Calculated properties

Ho5Pt3 in P4/ncc by GGA-PBEsol (remark: 4f moments left out) => net magnetization 0.00 Bohr magnetons per atom
MnPd5Hg2 in C2/m by r²SCAN => net magnetization 0.58 Bohr magnetons per atom
La3SiTe2 in No. 15 by r²SCAN+rVV10 => net magnetization 0.00 Bohr magnetons per atom
ZnAl2 in No. 164 by r²SCAN => net magnetization 0.00 Bohr magnetons per atom
Mg2RhCuSb2 in P-4m2 by r²SCAN => net magnetization 0.00 Bohr magnetons per atom
CaSn2GeO7 in Cmcm by HSEsol => net magnetization 0.00 Bohr magnetons per atom
AgPd2GaSe4 in No. 59 by r²SCAN => net magnetization 0.00 Bohr magnetons per atom
BaFe3CuAs3 in Pccm by r²SCAN => net magnetization 0.00 Bohr magnetons per atom
CaSi4O9 in No. 14 by r²SCAN => net magnetization 0.00 Bohr magnetons per atom
MnP2O7 in Cmcm by r²SCAN+U => net magnetization 0.00 Bohr magnetons per atom
BaIn2SiSeS5 in No. 144 by HSE06+D3 => net magnetization 0.00 Bohr magnetons per atom
PdPt4Te8 in No. 164 by r²SCAN+rVV10 => net magnetization 0.00 Bohr magnetons per atom